Calculated properties

* MgCd2Cl6, neutral vacant Cl site (next to 1 Cd and 2 Mg) in a sheet, 27-atom cell: MS1 (remark: doubtful) CBM depth below vacuum 4.2 eV
* cadmium(II) selenide (P42/mnm), (001) surface, 6.5 Å film: HSEsol CBM depth below vacuum 3.9 eV; vs experimental value: CdSe (hexagonal, P63mc): electron affinity = 4.95 eV
* indium orthophosphate (I-4), (100) surface, 5.2 Å film: DFT (PBEsol) CBM depth below vacuum 5.1 eV
* NaAuC2 (P4/mmm), (110) surface, 10.5 Å film: HSEsol CBM depth below vacuum 3.8 eV
* PbCd3Se2Te2 (Amm2), (010) surface, 15.1 Å film: DFT (LDA) CBM depth below vacuum 4.1 eV
* Tl4ZrSe4 (C2/m), sheet, 2 layers: DFT (LDA) CBM depth below vacuum 3.7 eV
* calcium dioxide, (001) film, about 14 Å thick: HISS CBM depth below vacuum 0.7 eV
* Ga2AsBi (I-42d), (110) surface, 14.9 Å film: EV93 CBM depth below vacuum 3.6 eV
* ZnSnSbBi (R3m), (11-20) surface, 9.1 Å film: DFT (r2SCAN) CBM depth below vacuum 4.4 eV
* CaAg2TeSe4 (Imma), (110) surface, 8.5 Å film: hybrid DFT (HSE06) CBM depth below vacuum 4.6 eV
* KHO (P21/c), (010) surface, 9.8 Å film: optB88-vdW CBM depth below vacuum 0.6 eV
* FrKI2 (R-3m), (10-10) surface, 12.0 Å film: mBEEF CBM depth below vacuum 1.9 eV